Calculations on the Al_i defect in PtAl [P2_13] (in an interstitial hole (non-split), lowest formation energy among the sites found) with RPBE + dilute-defect thermodynamics (remark: not checked against measurements) yield an apparent activation energy of defect formation at 300 °C in the perfectly stoichiometric compound of 4.71 eV, an apparent activation energy of defect formation at 300 °C for a 0.2 at.% Al excess of 3.62 eV and an apparent activation energy of defect formation at 300 °C for a 0.2 at.% Pt excess of 5.41 eV.
Calculations on tetrakis(dimethylamido)hafnium adsorbed on a full inhibitor layer of butanethiol (bound by BuSH + OH* → C4H9S* + H2O; 3.3 per nm²) on OH-terminated amorphous HfO2 (6.7 OH nm⁻²) (in-plane cell area 1.19 nm², pressure of the gas 10 Pa) with transition-state theory on HSE06-D3(BJ)//r2SCAN+rVV10 (remark: not checked against measurements; one patch of a glass that a learned potential made; with estimated vibrations) yield a log10 of the fractional coverage of physisorbed or chemisorbed intact molecules in equilibrium with the gas at 250 °C, not counting reactions of -7.5.
With ωB97X-D3(BJ), we obtain for gaseous RuCpCl(CO)2⁺ (doublet, cation of: dicarbonylchloro(cyclopentadienyl)ruthenium) a zero point energy (ZPE) of 2.846 eV.
With RPBE on rescaled rev-vdW-DF2 geometries, we obtain for Cu substituting for one Ir atom 4.6 Å beneath the stepped Ir(211) surface (remark: the same calculation in rev-vdW-DF2 missed its lab check on pure metals) a formation energy of substitutional Cu on the Ir site (referenced to the elemental solids) of 0.54 eV.
Calculations on interstitial H in amorphous In-Ga-Zn oxide (In:Ga:Zn = 1:1:4) (mean over sites) with r2SCAN meta-GGA (remark: a learned potential made the glass; not checked against measurements; the RPA puts such levels lower in energy; some of its traps are shallow in r2SCAN, and may ionise in a larger cell) yield a (−/+) charge transition level below the CBM of -0.81 eV and a (+1/-1) charge transition level below the conduction band minimum, after any downhill hop in each charge state of -0.82 eV.
With HSE06 hybrid DFT, we obtain for Si on W's site in 2H-WS2 [P63/mmc] a minimum Si–S interatomic distance in charge state 0 of 2.20 angstrom, a Si dopant offset from the lattice site at q = 0 of 0.54 angstrom, a minimum Si–S interatomic distance in charge state -1 of 2.30 angstrom, a Si dopant offset from the lattice site at q = -1 of 0.04 angstrom, a minimum Si–S interatomic distance in charge state -2 of 2.30 angstrom and a Si dopant offset from the lattice site at q = -2 of 0.02 angstrom.
Calculations on an O atom (bonded to 1 In, 1 Ga and 1 Zn; 3.21 Å from the defect) at an O vacancy holding one H (charge -1; as H on metal; the missing O was bonded to 1 In, 1 Ga and 1 Zn; nearest metals Ga at 1.9 Å, Zn at 1.9 Å, In at 2.2 Å, In at 3.5 Å and Ga at 3.5 Å) in amorphous In-Ga-Zn oxide (In:Ga:Zn = 2:1:2) with HSE06 on r2SCAN geometries (remark: such values missed their lab check; a learned potential made the glass; it may ionize in a larger cell; metals trap two of the electrons, and in HSE06 such forms are almost never as stable as charge +1) yield a ¹⁷O quadrupolar coupling constant C_Q of 4.31 MHz.
With r2SCAN molecular dynamics, we obtain for one impact of a neutral 5 eV Cl atom on p(2×2) asymmetric-dimer model of clean Si(100) (incident perpendicular to a 0 K slab, targeted 0.1 Å from the uppermost Si atom, undeflected path passing 0.10 Å from a top Si atom and 1.82 Å from one 1.4 Å below the top, depths positive below and negative above the uppermost host atom) (remark: one trajectory, not a mean) a nearest-neighbor distance dNN of the projectile at 109.2 fs of 3.00 angstrom, a nearest-neighbor distance dNN of the projectile at 148.2 fs of 2.45 angstrom, a nearest-neighbor distance dNN of the projectile at 205 fs of 2.20 angstrom, a nearest-neighbor distance dNN of the projectile at 245.8 fs of 2.11 angstrom, a nearest-neighbor distance dNN of the projectile at 269.8 fs of 2.10 angstrom and a nearest-neighbor distance dNN of the projectile at 329.8 fs of 2.17 angstrom.
Calculations on monolayer WSe2 on a polar monolayer of α-In2Se3-type In2S3 (2×2 on √3×√3 cells, rotated by 30°, the polar layer strained to fit, the polar layer's dipole away from WSe2, which lies on its sixfold side) with optB86b-vdW (remark: not checked against measurements; rough, as the gap is nearly or fully closed) yield an EV − E_vac for WSe2 (E_vac taken beneath the polar layer) of -4.297 eV, an E_CBM(WSe2) − E_CBM(polar layer) of 1.641 eV and an energy of the WSe2 conduction band bottom minus the vacuum energy under the polar layer of -2.660 eV.
With r2SCAN+rVV10, we obtain for the etch step ClF3(g) → ClF (on 1 Al) + F (on 1 Al) + F (on 2 Al) (ClF3 breaking its Cl-F bond) on clean NiAl(110) slab (cell area 0.92 nm²) a ZPVE correction to ΔE_rxn (product relative to separated reactants) of -0.03 eV.
With r2SCAN+rVV10, we obtain for the Pt(111)/w-Al0.67Sc0.33N(0001)/Pt(111) capacitor in short circuit (8 cation planes thick, ordered alloy with zigzag chains of the rarer cation, fcc Pt strained to fit the film, abrupt single-domain model, with Al in place of all the outermost cations at its top interface, polarized toward the top interface, at the interface that the polarization points toward) (remark: not checked against measurements) an interlayer spacing between the last cation layer of the film and the first electrode layer of 2.32 angstrom, a buckling of the first electrode layer of 0.11 angstrom, an electrode Bader charge (half nearest the interface) of -5.82 e/nm², a mean N Bader charge (outermost N sites of the film) of -2.28 e and a greatest out-of-plane protrusion of the film's N atoms past its interfacial cation layer of -0.39 angstrom.
Calculations on an In atom (bonded to 5 O; to 6 O without the defect; 2.29 Å from the defect) at an O vacancy (charge 0; the missing O was bonded to 2 In and 1 Zn; nearest metals Zn at 1.7 Å, In at 1.8 Å, In at 2.3 Å, Ga at 3.2 Å and Ga at 3.2 Å) in amorphous phase of InGaZnO4 (270 K/ps quench) with HSE06 on r2SCAN geometries (remark: such values missed their lab check, which had only other elements; a learned potential made the glass) yield a QCC C_Q for In-115 of 208 MHz.
Calculations on Ag on Ti's site in rutile TiO2 [P42/mnm] (net spin 0 μB at charge +1 and 1 μB at charge 0) with HSE06 hybrid DFT (remark: the same atoms are lower as another defect; depends on the cell's size) yield a (0/+) charge transition level above the VBM of 0.68 eV and a (0/+) charge transition level below the CBM of 2.74 eV.
With r2SCAN meta-GGA, we obtain for a Zn atom (neighbours O at 1.93, 2.01, 2.03 and 2.07 Å; H at 2.02 Å; nearest metal Zn at 2.86 Å; 2.02 Å from the defect) at interstitial H (charge 0; as H on metal; nearest metals Zn at 1.7 Å, Zn at 2.0 Å, Zn at 2.0 Å, Zn at 2.7 Å and Zn at 3.1 Å) in amorphous In-Zn oxide (In:Zn = 1:3) (remark: a learned potential made the glass; the structure isn't a minimum in HSE06; the isotropic part lacks core polarization; this form is never the stable one in HSE06) a zinc-67 isotropic hyperfine constant of -22.8 MHz, a principal ⁶⁷Zn hyperfine coupling constant of smallest magnitude of -18.6 MHz, an intermediate-magnitude principal component of the zinc-67 hyperfine interaction of -23.5 MHz and a ⁶⁷Zn HFC tensor principal value of greatest magnitude of -26.5 MHz.
Calculations on the reaction Ru(acac)2(CO)2* → Ru(acac)2(CO)* + CO* on Ru(0001) precovered with 7.5 H per nm² (1.59 nm² cell, acac: acetylacetonate) with harmonic transition-state theory on RPBE//rev-vdW-DF2 (remark: any barrier to entering the layer is left out; may be too fast, as any rise to the separated fragments isn't counted) yield a decadic logarithm of the reactive sticking coefficient at 300 °C in the absence of blocking by the layer of -17.8.
Calculations on a C atom (in a molecule with no bond to the surface; bonded to H, 2 C and Hf; one of 8 alike) of intact adsorbed Hf(MeCp)2Me(OMe) on SiO2 (amorphous, Si-CH3 coverage 4.1 nm⁻²) (at a coverage of 0.69/nm²) with HSE06 ΔSCF on r2SCAN+rVV10 geometries (remark: not checked against measurements; one small patch, and a learned potential made the glass) yield a core-level C 1s binding-energy shift (relative to C bonded to H, 2 C and Hf in gaseous Hf(MeCp)2Me(OMe), 1.42, 1.42 and 2.50 Å from its heavy neighbours) of -0.92 eV.
Calculations on Y/h-BN free-standing monolayer with a pentagon-heptagon grain boundary, tilt angle 21.8°, homoelemental B-B bonds (one Y atom) with rev-vdW-DF2 on r2SCAN+rVV10 geometries (remark: not checked against measurements) yield a penetration barrier from above, relative to the landing site of 4.47 eV and a crossing barrier from the lower face to the upper face, with the landed adatom as initial state of 4.47 eV.
Calculations on the gas-phase reaction GaMe2(OAc) → GaMe2 + OAc with a collision-limit estimate on PBE0-D3(BJ) (remark: not checked against measurements) yield an upper-bound log10 k(p→∞) at 200 °C, with k in s⁻¹ of -31.7, an upper-bound log10 k(p→∞) at 300 °C, with k in s⁻¹ of -22.8 and an upper-bound log10 k(p→∞) at 400 °C, with k in s⁻¹ of -16.5.
Calculations on CdZrO3 [R3c] with DFT-LDA (remark: not checked against measurements) yield a static εr (at 0 K) of 26.3.
Calculations on the reaction SiH3* + H* → SiH2* + H2(g) (elimination from an adsorbed fragment; the group's H leaves with the other site's H, and its Si atom bonds to that site) at an atom of a step's edge and a top atom bonded to it (Si-SiH3 and C-H) on otherwise H-covered 4H-SiC(000-1) with bilayer steps (2.62 nm² cell) with r2SCAN+rVV10 (remark: not checked against measurements) yield an E_rxn to fully separated products of 2.08 eV, a ΔE_rxn (adsorbed products, before desorption) of 2.03 eV and an energy needed to release the adsorbed product into the gas phase of 0.05 eV.
Calculations on Si on Mo's site in a stack of monoclinic HfO2(010) between Mo(110) electrodes with 5.6 more O per nm² (electrode termination layer at interface 1, bonded to 9 Mo and 2 O atoms, sheet density 9.4×10¹³/cm²) with r2SCAN meta-GGA (remark: one site in one model; includes another atom's leaving its site) yield a shortest interatomic distance from the Si atom to a bonded neighbor, Mo of 2.47 angstrom and a Q_Bader(Si) of -0.44 e.
With PBE0-D3(BJ) on r2SCAN+rVV10 geometries, we obtain for the reaction Si-O + H2O → Si-OH + H-O of one molecule with one Si-O bond in vitreous Si4O5N2 (for one 1.65 Å Si–O bond selected for low transition-state energy, attacked Si coordinated by 2 O and 2 N, leaving O by 2 Si, Si–O–Si angle 91°) (remark: a learned potential made the glass; the highest of 2 saddles) a calculated transition-state band gap at Γ of 6.05 eV.
With harmonic transition-state theory on RPBE//rev-vdW-DF2, we obtain for *CH3N(CH2)CH3 → *CH3N(CH2)CH2 + *H on RuAl(100) (Al-terminated) a decadic logarithm of the forward rate coefficient in s⁻¹ at 200 °C of -1.6, a decadic logarithm of the forward rate coefficient in s⁻¹ at 300 °C of 0.8, a decadic logarithm of the forward rate coefficient in s⁻¹ at 400 °C of 2.5 and a log10 of the reverse rate constant in s⁻¹ at 300 °C, per site at unit coverages of 1.3.
With r2SCAN meta-GGA, we obtain for interstitial O at the coincidence interface of tetragonal MoSi2(110) with Ti-terminated TiN(111) (one solute atom per 0.71 nm², matched at 4:9 surface cells, rotated by 0.1°, TiN strained by 0.9% and 0.6%) (remark: not checked against measurements; an idealized interface, with no sites tried inside the TiN; the conductor would break within itself first) an E_seg^FS, interstitial solute from bulk MoSi2 to the TiN fracture surface (negative = bound) of -6.90 eV.